First-principles data

Q: What does HISS give for an O vacancy with added H near the interface of HfO2 on Ge(001) (0.4 Å into the amorphous HfO2 from interface 1, the upper (001) face of Ge against HfO2) (remark: one site in one model; a metastable level in HSE06; the passivant doesn't stay bonded at the defect; includes a wider rearrangement of the stack; the same calculation in HSE06 missed its lab check)?
A: The (0/-1) charge transition level above the Ge VBM is 0.43 eV.

Task: estimate the HISS result for interstitial H near the interface of SiO2 on Ge(001) (5.6 Å into the amorphous SiO2 from interface 2, bonded to 1 O at charge +1, bonded to 1 Si at charge -1) (remark: one site in one model; a metastable level in HSE06; the same calculation in HSE06 missed its lab check).
Answer: (0/-1) charge transition level above the Ge VBM 0.29 eV

Task: estimate the r2SCAN result for a Ge vacancy near the GeO2/Ge(001) interface (0.1 Å from interface 2 in a-GeO2, coordinated by 1 Ge and 3 O) (remark: one site in one model; one charge is only metastable; includes a wider rearrangement of the stack; not converged with the cell's size; the same calculation in HSE06 missed its lab check).
Answer: (+2/0) charge transition level above the Ge VBM -0.64 eV

Q: What does HISS give for near-interface H interstitial in Al2O3/Ge(001) (2.2 Å into the amorphous Al2O3 from interface 2, the lower (001) face of Ge against Al2O3, bonded to 1 O at charge +1, bonded to 1 O at charge -1) (remark: one site in one model; the H stays a proton, with its electrons on the stack's own atoms; the same calculation in HSE06 missed its lab check)?
A: The (+1/-1) charge transition level above the Ge VBM is 0.80 eV.